First-principles data

Calculations on FeMo3O6 [Pc] with r2SCAN+U yield a largest atomic moment of 3.82 μB, a magnetisation of 0.20 T and a lead of parallel spins over the best other order of -201 meV per magnetic atom.

Calculations on GeTc2O6 [P42/mnm] with r2SCANh yield a largest atomic moment of 1.65 μB, a magnetisation of 0.00 T and a lead of parallel spins over the best other order of -164 meV per magnetic atom.

Calculations on cryolite-type Na<sub>3</sub>CuF<sub>6</sub> with r²SCAN (remark: the magnetic order is undecided) yield a largest atomic moment of 1.22 μB, a magnetisation of 0.20 T and a lead of parallel spins over the best other order of 0.0 meV per magnetic atom.

Calculations on Y<sub>8</sub>Si [Pbcm, #57] with r²SCAN yield a largest atomic moment of 0.43 μB, a magnetisation of 0.18 T, a size of the spin polarisation at Fermi level of 10 % and a lead of parallel spins over the best other order of 8 meV per magnetic atom.

Calculations on NaFe<sub>4</sub>In<sub>5</sub>Mo<sub>6</sub>O<sub>32</sub> [P1, #1] with r2SCAN+U yield a largest atomic moment of 3.81 μB, a magnetisation of 0.00 T and a lead of parallel spins over the best other order of -203 meV per magnetic atom.

Calculations on MnSnVO<sub>6</sub> [P2/c, #13] with r2SCAN+U+rVV10 (remark: the magnetic order is undecided) yield a largest atomic moment of 3.98 μB, a magnetisation of 0.50 T and a lead of parallel spins over the best other order of 1 meV per magnetic atom.

With r2SCAN+rVV10, we obtain for FeP3N6 [I-42d] a largest atomic moment of 3.70 μB, a magnetisation of 0.00 T and a lead of parallel spins over the best other order of -15.9 meV per magnetic atom.

With r²SCAN, we obtain for Mg2RuO4 [P4122] a largest atomic moment of 1.22 μB, a magnetisation of 0.00 T and a lead of parallel spins over the best other order of -3 meV per magnetic atom.

Calculations on Ni3Mo2N4 [R-3m] with r²SCAN yield a largest atomic moment of 1.35 μB and a lead of parallel spins over the best other order of -54 meV per magnetic atom.

Calculations on YFeOs [P4<sub>1</sub>22, #91] with r²SCAN yield a largest atomic moment of 2.83 μB, a magnetisation of 0.56 T, a size of the spin polarisation at Fermi level of 1 % and a lead of parallel spins over the best other order of 53 meV per magnetic atom.

Calculations on ZnFeAl<sub>2</sub>Te<sub>6</sub> [P2, #3] with r2SCAN+rVV10 yield a largest atomic moment of 3.15 μB, a magnetisation of 0.00 T, a size of the spin polarisation at Fermi level of 8 % and a lead of parallel spins over the best other order of -28 meV per magnetic atom.

Calculations on 2H-NbTe2 [P63/mmc] with r2SCAN+rVV10 (remark: the magnetic order is undecided) yield a largest atomic moment of 0.59 μB, a magnetisation of 0.00 T, a size of the spin polarisation at Fermi level of 0.00 % and a lead of parallel spins over the best other order of -1 meV per magnetic atom.

With r2SCANh, we obtain for ordered K<sub>0.25</sub>Na<sub>0.75</sub>O<sub>2</sub> [C2/m, #12] a largest atomic moment of 0.31 μB and a magnetisation of 0.00 T.

With r2SCAN+rVV10, we obtain for Ag<sub>2</sub>SbXeF<sub>11</sub> [C2/c, #15] a largest atomic moment of 0.37 μB, a magnetisation of 0.00 T and a lead of parallel spins over the best other order of -14 meV per magnetic atom.

Calculations on Ga<sub>2</sub>IrO<sub>5</sub> [C2/c, #15] with r²SCAN (remark: the magnetic order is undecided) yield a largest atomic moment of 0.10 μB, a magnetisation of 0.03 T, a size of the spin polarisation at Fermi level of 1 % and a lead of parallel spins over the best other order of 1 meV per magnetic atom.

With r²SCAN, we obtain for CrRu<sub>3</sub>Si<sub>4</sub> [R3, #146] a largest atomic moment of 2.36 μB, a magnetisation of 0.23 T, a size of the spin polarisation at Fermi level of 94 % and a lead of parallel spins over the best other order of 4 meV per magnetic atom.